Computed values

an isolated pair of neutral Li and Xe atoms, lowest electronic state found, relative to the separate atoms by scalar-relativistic r2SCAN (remark: not checked against measurements) => V(r = 0.8 Å) 97.72 eV, V(r = 0.9 Å) 66.31 eV, V(r = 1 Å) 46.72 eV, V(r = 1.1 Å) 33.68 eV, V(r = 1.2 Å) 24.50 eV, V(r = 1.3 Å) 17.80 eV
short-circuited Ru(0001)/Hf$_{0.5}$Zr$_{0.5}$O$_{2}$(111)/Ru(0001) capacitor with a polar Pca2_1 film, 6 cation planes thick, ordered alloy, hcp Ru strained to fit the film, abrupt single-domain model, polarization counted from cubic fluorite, with Al in place of all the outermost cations and 1/2 O removed for each outermost cation at its top interface, polarized toward the top interface by r2SCAN+rVV10 (remark: the same calculation in HSE06 missed its lab check) => electron Schottky barrier height with polarization pointing away from the interface 1.80 eV, n-type Schottky barrier with polarisation pointing towards the interface 1.81 eV, E$_{F}$ − E$_{V}$ at the interface that the polarisation points away from 2.82 eV, depth of the valence-band maximum below the electrode Fermi level (P toward the interface) 2.81 eV
RuAl(110) with 4.0 Cl per nm² on the terrace, etch step *AlCl2 + *Cl → AlCl3(g) (the Al is an adatom, and takes Cl from the terrace), 1.00 nm² cell by transition-state theory on RPBE//r2SCAN+rVV10 (remark: not checked against measurements; its electronic state is in doubt; r2SCAN+rVV10's magnetism here may be an artefact; the products lie above the transition state) => log10 of the first-order rate constant k (s⁻¹) for crossing the barrier at 25 °C 8.6, log10 of the first-order rate constant k (s⁻¹) for crossing the barrier at 250 °C 10.4, log10 of the first-order rate constant k (s⁻¹) for crossing the barrier at 600 °C 11.3
bare TiN(100), reaction MoO2Cl2 → MoO2Cl* + Cl* at a full inhibitor layer of pivalic acid (bound by tBuCOOH → C5H9O2* + ½ H2; 3.9 per nm²), 1.78 nm² cell by r2SCAN+rVV10 (remark: not checked against measurements; its electronic state is in doubt; the reference layer relaxed to a lower form) => saddle-point energy relative to the isolated reactants 1.12 eV, shift of the transition-state energy by the inhibitor, inhibited less uninhibited surface, each at its best site 5.07 eV
amorphous oxide with a metal composition of In:Ga:Zn = 1:1:2, Ga atom (bonded to 4 O; 3.99 Å from the defect) at interstitial H (charge -1; as H on metal; nearest metals Zn at 1.6 Å, Zn at 1.9 Å, Zn at 2.6 Å, Ga at 2.8 Å and Zn at 3.2 Å) by LAK on r2SCAN geometries (remark: such values missed their lab check; a learned potential made the glass; usually not the lowest form at this charge; the sign means little, as η is near 1) => ⁷¹Ga quadrupolar coupling constant C_Q 10.8 MHz
cyclo[CH$_{2}$CH$_{2}$CH$_{2}$CH$_{2}$CH$_{2}$CH$_{2}$CHCH] surface species on rhodium (211) by r2SCAN+rVV10//rev-vdW-DF2 (remark: the same calculation in rev-vdW-DF2 missed its lab check; the slab's lower magnetic state isn't used) => E$_{ads}$ (negative if bound) -2.44 eV, formation energy relative to CH$_{4}$(g) and H$_{2}$(g) 5.29 eV
threefold-coordinated N with a dangling bond (bonded to three Ga) near the Al$_{2}$O$_{3}$/Al$_{0.25}$Ga$_{0.75}$N(0001) interface, 1.2 Å into the Al0.25Ga0.75N from interface 2, the N face, (000-1), of Al0.25Ga0.75N against Al2O3 by HSE (remark: one site in one model; shallow levels aren't counted) => stable charge state q at E$_{F}$ = E$_{V}$ (Al$_{0.25}$Ga$_{0.75}$N) 0.00 e, charge state with the lowest formation energy for E$_{F}$ at the CBM of Al$_{0.25}$Ga$_{0.75}$N -1 e
cubic boron monoarsenide, Ru at an interstitial site (Ru$_{i}$), with the pure elements as reservoirs by r2SCAN with HSE06 band edges (remark: a lower state may be missing; not checked against measurements) => formation energy with the Fermi level at midgap 4.99 eV, stable charge state q at midgap E$_{F}$ 0.00 e
H$_{3}$O⁺-mediated Si–C bond hydrolysis in Si(OH)$_{3}$–CH$_{3}$ (low-k SiCOH cluster model) in aqueous solution, 3 further explicit waters, etchant at 1 mol/L, dissociative path by B3LYP-D4/C-PCM (remark: this method missed its lab check; probably too high, as the hydronium must stay beside the bond) => increase in Gibbs energy at 25 °C across the pair of points setting the barrier in ωB97M-V 173.4 kJ mol⁻¹
(10$\bar{1}$0) face of AlN whose topmost Al atoms each carry one NH$_{2}$ and whose topmost N atoms each carry one H, band of the antisymmetric deformation of CH3 bonded to C (mixed with the antisymmetric deformation of CH3 bonded to N; scissor of CH2 bonded to C and N; 5 modes per cell) at the reacting site after the step N-H* + Hf(NEtMe)4 → N-Hf(NEtMe)3* + HNEtMe, 0.9 nm² cell by GGA-PBEsol (remark: the product may have lower forms) => harmonic freq. (intensity-weighted avg.) 1404 1/cm
gas-phase reaction Ta(N(CH3)2)5 → TaH(N(CH3)2)4 + CH3NCH2 by transition-state theory on ωB97M(2)//PBE0-D3(BJ) with Lindemann falloff (remark: the same calculation in ωB97M-V missed its lab check on main-group rates; the saddle lies below the separated products) => log10 of the first-order rate constant in s⁻¹ at 300 °C under 100 Pa of N$_{2}$ -0.7
amorphous In-Ga-Zn oxide (In:Ga:Zn = 1:3:6), Zn atom (bonded to 4 O at 1.86 to 2.04 Å), defect-free, quenched sample 3 by r2SCAN with semicore states (remark: such values missed their lab check; a learned potential made the glass; the sign means little, as η is near 1) => ⁶⁷Zn quadrupolar coupling constant C_Q 19.5 MHz
(31$\bar{4}$3) twin boundary in titanium with the hexagonal close-packed structure by r²SCAN (remark: not checked against measurements; r2SCAN puts another bulk phase lower; may depend on the cell's size; the boundary is a wide layer) => work of separation W$_{sep}$ to relaxed, clean crystal surfaces 3.48 J/m2
a Si dangling bond (backed by three Si) near the interface of SiO2 on Si0.75Ge0.25(001) strained to Si, 0.8 Å into the Si0.75Ge0.25 from interface 2, total charge 0, reaction: Si• + H2 → Si-H + H by r²SCAN (remark: one path at one site in one model; the released atom ends up bonded, not free; an end point may not be fully relaxed; the same calculation in HSE06 missed its lab check) => energy of the initial state with respect to the neutral dangling bond plus free H$_{2}$ 0.25 eV, energy of the transition state with respect to the neutral dangling bond plus free H$_{2}$ 1.33 eV, E(separated products) − E(separated reactants) 1.29 eV
monoclinic hafnium(IV) oxide (space group No. 14), Co replacing Hf (CoHf), charge -1, spin 2, about C1 symmetry, nucleus: O with 1 Co at 1.93 Å and 2 Hf at 2.07 to 2.12 Å, 1.93 Å from the atom with the most spin by DD-PBE0 on HSE06 geometries => Fermi contact hyperfine coupling a$_{iso}$ of ¹⁷O -18.3 MHz, ¹⁷O dipolar hyperfine coupling T (A∥ = a$_{iso}$ + 2T) 4.05 MHz, oxygen-17 quadrupole coupling constant (QCC) -2.65 MHz, site spin magnetisation (Voronoi-cell integration) 0.188 electrons
single Al adatom at a type-A step edge (square microfacet) of Ru(0001) by RPBE (remark: the same calculation in r2SCAN+rVV10 missed its lab check on metal adatoms) => energy change on adsorbing a free atom at the step's foot (negative if bound) -4.744 eV
bulk α-PbO2-type (Pbcn) TiO2 by LDA on r2SCAN+rVV10 geometries (remark: not checked against measurements; these methods wrongly put other TiO2 phases below rutile) => excess energy over the rutile-type (P42/mnm) bulk crystal -28.2 meV per cation
product complex of the gas-phase protolysis Ir(C2H4)2Cp + CH3OH → Ir(C2H4)2(CH3O) + CpH, singlet by ωB97X-D3(BJ) => entropy relative to the separated reactants at 298 K and 1 bar -179.5 J/(mol K), sum of Hirshfeld atomic charges Σq over the fragment from reactant 1 0.17 e
InP (indium monophosphide) (space group No. 216), Sb substituting for In at an intrinsic stacking fault (ISF) on (111), charge 0 by r2SCAN (VASP) => relaxation volume Ω$_{rel}$ in the bulk-like region distant from the fault 11.3 Å³
β-Si$_{3}$N$_{4}$ (0001) with surface densities of 6.0 nm⁻² for NH$_{2}$ and 6.0 nm⁻² for NH, Zn atom (in C2H5Zn; bonded to C, and to 2 N of the surface) of the adsorbed product of the step N-H* + ZnEt2 → N-ZnEt* + C2H6, coverage 0.67 per nm² by r2SCAN on r2SCAN+rVV10 geometries (remark: the product may have lower forms) => ground-state partial charge on Zn from Bader analysis 0.98 e, Bader atomic charge q(Zn) in the core-hole final state, hole charge counted 1.52 e, core-hole-induced increase in the adsorbate's Bader electron count (overestimates CT) 0.29
amorphous In-Ga oxide (In:Ga = 3:1), In atom (neighbours O at 2.09, 2.13, 2.19, 2.28, 2.36 and 2.38 Å; nearest metal In at 3.10 Å; 4.92 Å from the defect) at an O vacancy (charge +1; the missing O was bonded to 1 In and 2 Ga; nearest metals Ga at 1.7 Å, In at 2.1 Å, Ga at 2.1 Å, Ga at 3.2 Å and In at 3.2 Å) by r²SCAN (remark: not checked against measurements; a learned potential made the glass; this method's Ga and In couplings were 30 to 70% too small in two measured radicals; the isotropic part lacks core polarization; this form is never the stable one in HSE06) => isotropic hyperfine constant A$_{iso}$ of ¹¹⁵In 96.0 MHz, ¹¹⁵In hyperfine interaction along the principal axis of weakest coupling 93.0 MHz, principal ¹¹⁵In hyperfine coupling constant of intermediate magnitude 94.0 MHz, ¹¹⁵In hyperfine interaction along the principal axis of strongest coupling 101 MHz
amorphous SiO$_{2}$ bearing 1.4 free OH groups per nm², top Si atom (originally bonded to 4 O) carrying 1 OiPr (the surface has 1 H on its O atoms), 1.45 nm² cell by r2SCAN+rVV10 (remark: one patch of a glass that a learned potential made; the site is in a strained three-membered ring; the surface is metastable, as it has a lower form) => net Bader charge on the Si atom 3.34 e, net Bader charge of all ligands -0.82 e, displacement of the Si atom toward the vacuum -0.34 angstrom, bond length from the Si atom to its nearest bonded surface atom 1.61 angstrom, N$_{b}$(Si–surface), remaining 2
polar Pca2₁ HfO$_{2}$ containing Ba on 3.12% of cation sites together with compensating O-site vacancies on 1.56% of O sites, (111) film at -1% biaxial strain, one quasi-random Hf31BaO63 cell, uniform polarization reversal through the tetragonal structure by r2SCAN+rVV10 (remark: this method missed its lab check; real films switch at far lower fields) => intrinsic coercive field from the maximum slope of the switching path, forward 14.8 MV/cm, E$_{c}$,int from the path's maximum slope, backward direction 8.0 MV/cm
dissociation step *CHNH$_{2}$ → *NH$_{2}$ + *CH on the (111) facet of Ni by rev-vdW-DF2 => d(C–N) at the transition state for the bond being cleaved 2.09 angstrom, TS imaginary mode frequency with a frozen slab (absolute value) 394 1/cm, q$_{ads}$(TS), net Bader charge -0.51 e, ZPVE correction to the forward barrier height -0.10 eV